DFT results

compound  case  theory  remark  coverage-induced shift of the transition-state energy from its clean-surface value, both relative to the gas phase [eV]
Ir(CH₂CHCH₂)₃* → Ir(CH₂CHCH₂)₂(CH₂CHCH)* + H* on Ir(211) precovered with 7.7 CO/nm²  surface cell area 1.82 nm²  RPBE//rev-vdW-DF2  -  5.17
CH₃OH* → CH₃O* + H* on Ru(101̄5) with 1.2 nm⁻² of preadsorbed 1,3-cyclohexadiene  1.69 nm² cell, chd: 1,3-cyclohexadiene  rev-vdW-DF2  this method missed its lab check on clean surfaces' barriers; the clean surface's cell may differ in width  0.36